DFT results

rev-vdW-DF2 gives HF* → F* + H* on Si-terminated tetragonal MoSi2(112) with 16.9 F/nm² precoverage (1.24 nm² cell) (remark: the layer has a lower arrangement that the search missed; the barrier may be too high, as the path starts above the reactants' lowest state; the surface itself rearranges; the layer rearranges into a higher form than its reference, and a lower one may exist; may include a further rebuilding of the surface) a F-H distance in the transition state (breaking bond) of 1.15 Å, a magnitude of the transition state's imaginary frequency (rigid slab) of 821 cm-1, a net Bader charge on the adsorbate in the transition state of -0.38 e and a zero-point correction to the forward barrier of -0.12 eV.